Simulation summary

## the reaction SiH2SiH2* → 2 SiH2* on Si/Ti-terminated C54-TiSi2(131) (axes a < b < c)
harmonic transition-state theory on r²SCAN+rVV10//rev-vdW-DF2 results
remark: the same calculation in rev-vdW-DF2 missed its lab check on barriers; the saddle has no imaginary mode on a rigid slab; the barrier may be too low, as DFT didn't follow the whole path
log10 of the rate constant of the forward reaction in s⁻¹ at 200 °C: 10.5
log10 of the rate constant of the forward reaction in s⁻¹ at 300 °C: 10.9
log10 of the rate constant of the forward reaction in s⁻¹ at 400 °C: 11.1
log10 of the reverse rate coefficient in s⁻¹ per surface site at 300 °C, for unit coverages of the reacting species: 1.3

## gaseous BMe2Br, name: bromodimethylborane
ωB97X-D3(BJ) results
centre-to-ligand B–C distance: 1.561 Å
boron–bromine distance: 1.935 Å
bromine–boron–carbon angle: 118 deg
∠C–B–C: 124 deg

## amorphous In-Ga oxide (In:Ga = 2:1), In atom (bonded to 6 O; 3.95 Å from the defect) at interstitial H (charge -1; as H on metal; nearest metals In at 1.9 Å, In at 1.9 Å, In at 2.8 Å, In at 3.0 Å and In at 3.3 Å)
DFT (r2SCAN) results
remark: not checked against measurements; a learned potential made the glass; usually not the lowest form at this charge; includes a lasting rearrangement of the glass; without the cell's charged background, about 0.2 eV higher per unit of positive charge; with the core hole its sign may differ
initial-state ΔBE(In 1s) vs. the In mean in the defect-free film: -0.13 eV
initial-state indium 1s core-electron binding energy minus that of the same atom without the defect: -0.02 eV

## CH3O adsorbed on Mo(110) precovered with 2.3 (Cp) per nm², 1.75 nm² cell
r²SCAN+rVV10//rev-vdW-DF2 results
remark: the same calculation in rev-vdW-DF2 missed its lab check on clean surfaces; the clean surface's cell may differ in width
adsorption energy relative to that on the clean surface (positive = destabilized): 0.18 eV

## Cu vacancy on Al/Cu-terminated D513 Cu2Al3(10-10), bulk-truncated surface, most stable termination
RPBE + transition-state theory with r²SCAN vibrations results
remark: the same calculation in r2SCAN missed its lab check on pure metals' adatoms; its lowest form is Cu vacancy plus Al on Cu's site plus Cu on Al's site; this ideal face wouldn't be stable in equilibrium
log10 D_defect (cm²/s) at 300 °C, ⊥ [010]: -9.4

## (Ca, Zr)-codoped GaN in the rocksalt structure (4.17% and 4.17% of cation sites, respectively), cell and ions relaxed to zero stress, single Ga44Ca2Zr2N48 SQS cell
r²SCAN+rVV10 results
ECN(Ga): 5.9
average bond distance of Ga to its bonded neighbors: 2.113 Å
ECN(Zr): 6.0
average bond distance of Zr to its bonded neighbors: 2.193 Å
ECN(Ca): 6.0
average bond distance of Ca to its bonded neighbors: 2.303 Å

## non-crystalline In-Zn oxide of metal composition In:Zn = 1:2, O atom (bonded to 3 In and 1 Zn; 3.22 Å from the defect) at an O vacancy (charge 0; the missing O was bonded to 2 In and 2 Zn; nearest metals Zn at 1.7 Å, In at 1.8 Å, In at 2.1 Å, Zn at 2.9 Å and Zn at 3.5 Å)
DFT (r2SCAN) results
remark: such values missed their lab check; a learned potential made the glass; it may ionize in a larger cell; the sign means little, as η is near 1
oxygen-17 quadrupolar coupling C_Q: 1.83 MHz
EFG asymmetry parameter η: 0.98

## the gas-phase dissociative electron attachment e⁻ + ZnCl2(CO) → ZnCl(CO) + Cl⁻
PBE0-D3(BJ)//ωB97X-D3(BJ) results
remark: not checked against measurements; a ligand is only loosely held, with no true bond
reaction threshold energy from thermochemistry at 0 K: 0.89 eV